Calculations on brannerite-type V2CdO6 with LDA yield a computed minimum vertical band gap of 2.143 eV. Calculations on PtRh3Ca2 [R-3m] (at 2.5 GPa) with HSE06 yield a computed bandgap of 0.00 eV. Calculations on Sr2Ca2AsBiO [I4mm] (-3% biaxial strain in the (110) plane) with PBEsol (remark: doubtful) yield an extinction coefficient at 589 nm of 0.785. Calculations on Li2CdIn [F-43m] with PBEsol (remark: without LO-TO splitting) yield a top zone-centre optical mode of 320 cm-1. Calculations on PtNiMo2 [Pmm2] with PBEsol yield a near-Fermi-level density of states (DOS, window half-width ≈ 0.2 eV) of 0.802 states/eV per atom and a mean magnitude of the group velocity on the Fermi surface of 3.338 10⁵ m/s. Calculations on Al4Mg4Cr3 [Cm] with r²SCAN yield a net spin moment of 1.03 μB per atom. With r2SCAN+rVV10, we obtain for Mo2ZrO8 [P-3m1] (at 3 GPa) a me* of 0.86 mₑ. With SCAN, we obtain for AlPbPt6 [P4/mmm] a heat of formation of -0.48 eV per atom. Calculations on Al2MnGe [Cmcm] (+3% biaxial strain in the (010) plane) with r²SCAN yield a near-Fermi-level density of states (DOS, window half-width ≈ 0.2 eV) of 0.432 states/eV per atom, a spin polarization ratio near the Fermi energy of -57.22 % and a max. atomic spin moment ms of 0.670 μB. With PBEsol, we obtain for Sn2GePb [I-42d] a near-Fermi-level density of states (DOS, window half-width ≈ 0.2 eV) of 0.109 states/eV per atom. With PBEsol, we obtain for Pd2Co3Pt2Ni [I-4m2] (on the lattice of Fe2Co3Pt2Ni) a near-Fermi-level density of states (DOS, window half-width ≈ 0.2 eV) of 1.062 states/eV per atom, a spin polarization ratio near the Fermi energy of -57.30 % and a max. atomic spin moment ms of 1.817 μB. Calculations on TaMn2Ga [P4/mmm] (+3.6% biaxial strain in the (001) plane) with PBEsol yield a net spin moment of 0.49 μB per atom. Calculations on InAgS2 [Pmn21] with PBEsol yield a near-Fermi-level density of states (DOS, window half-width ≈ 0.4 eV) of 0.081 states/eV per atom. Calculations on TaLa2MgO6 [R-3] with PET-MAD-S 1.6 (machine-learned potential) yield a cell volume per atom of 12.6 Å3/atom. With LDA, we obtain for C5H6N2O5 [P-1] a computed minimum vertical band gap of 2.680 eV. Calculations on Mo5NbTa6 [Immm] with r²SCAN yield a heat of formation of -0.16 eV per atom. Calculations on InAu2O4 [I41/a] with TASK yield a near-Fermi-level density of states (DOS, window half-width ≈ 0.4 eV) of 0.487 states/eV per atom. With r2SCAN+rVV10, we obtain for VSn2S6 [R-3] a heat of formation of -0.67 eV per atom. Calculations on InTe3 [Cmcm] with PET-OMat-S (machine-learned potential) (remark: doubtful: it includes the strain energy of another functional's geometry) yield a heat of formation of -0.04 eV per atom. Calculations on C2H6Hg [P21/c] with HSE06+D3 yield a minimum first-shell coordination distance d_min of Hg of 2.106 angstrom and a first-shell Hg bond distance (max.) of 2.106 angstrom. Calculations on Sc8AsP5S2 [Immm] with HSEsol yield a computed bandgap of 0.00 eV. Calculations on InSbS2 [R3m] (+0.75% biaxial strain in the (0001) plane) with rVV10 yield a cell volume per atom of 26.8 Å3/atom. With TM, we obtain for AgFeSnSe4 [Imma] (+2% biaxial strain in the (001) plane) a near-Fermi-level density of states (DOS, window half-width ≈ 0.4 eV) of 0.394 states/eV per atom, a spin polarization ratio near the Fermi energy of -38.36 % and a max. atomic spin moment ms of 1.021 μB. With PET-OMat-S (machine-learned potential), we obtain for Ir3Ni2 [I4/mmm] a cell volume per atom of 13.1 Å3/atom. Calculations on W2Cr5 [I4/mmm] with vdW-DF2 yield a computed bandgap of 0.00 eV. Calculations on MgSbTe2I [C2/m] with PET-OMAD-S (machine-learned potential) (remark: without LO-TO splitting) yield a top zone-centre optical mode of 250 cm-1. With r²SCAN, we obtain for Al2Ga3Ti3 [Pmmm] a cell volume per atom of 15.6 Å3/atom. With MS-B86bl, we obtain for Pr2O2S [P-3m1] (remark: doubtful: the cell isn't fully relaxed) a near-Fermi-level density of states (DOS, window half-width ≈ 0.2 eV) of 1.607 states/eV per atom, a spin polarization ratio near the Fermi energy of 100 % and a max. atomic spin moment ms of 1.889 μB. With r²SCAN, we obtain for Au4In2Sn [R-3m] a computed bandgap of 0.00 eV. With SOGGA, we obtain for CoScC2 [P4/nmm] a cell volume per atom of 9.8 Å3/atom. With HSE06+D3, we obtain for Zr2SOH2Br2 [Pm] (+2.4% shear strain between [100] and [010]) a computed minimum vertical band gap of 3.577 eV, an E_strained − E_unstrained of 2.229 meV/atom and a shear stress τ of 1.717 GPa. With PET-OMat-S (machine-learned potential), we obtain for SnCs2BrCl3I2 [Aem2] a cell volume per atom of 41.2 Å3/atom.